Calculated properties

ωB97M-V//ωB97X-D3(BJ) gives gaseous LaCl2(OMe) (name: dichloro(methoxo)lanthanum) a change in the cation's energy on relaxing from the neutral's geometry of -0.79 eV and a change in the anion's energy on relaxing from the neutral's geometry of -0.07 eV.
binary-encounter-Bethe (BEB) theory on Hartree-Fock orbitals with an ωB97M-V threshold gives gaseous MoBr(CO) (name: bromo(carbonyl)molybdenum) (remark: not checked against measurements; Hartree-Fock's electronic state may differ from DFT's) an electron-impact ionization rate coefficient (Maxwellian electrons, kT = 2 eV) of 6.1e-16 m³/s, an electron-impact ionization rate coefficient (Maxwellian electrons, kT = 3 eV) of 4.1e-15 m³/s, an electron-impact ionization rate coefficient (Maxwellian electrons, kT = 5 eV) of 2.2e-14 m³/s and an electron-impact ionization rate coefficient (Maxwellian electrons, kT = 10 eV) of 9.8e-14 m³/s.